Simulation summary

DFT-r2SCAN predicts that Pb3In2Zn2P4 (space group P-3m1, trigonal) (on the lattice of Pb3Ag2Zn2P4) has a mean NN distance of 2.653 Å and an average of the 3 shortest interatomic distances from the In site of 2.672 Å.

DFT-PBEsol gives MgIn2HfO6 (space group R-3, rhombohedral) (-1% uniaxial strain along [1-100]) an electron effective mass m* of 0.33 m₀.

DFT-HSE06 gives SrGe2Te3 (space group P-3m1, trigonal) a c13 of 32.20 GPa, a c33 of 80.18 GPa, a c44 of 45.54 GPa, a Hill-averaged Poisson ratio of 0.214, a polycrystalline longitudinal sound velocity of 3.950 km s⁻¹ and an aggregate shear-wave velocity V_S of 2.384 km s⁻¹.

DFT-HSE06 predicts that Al4NAsSb2 (space group P3m1, trigonal) has a N(E) within ~0.2 eV of E_F of 0.101 states/eV per atom.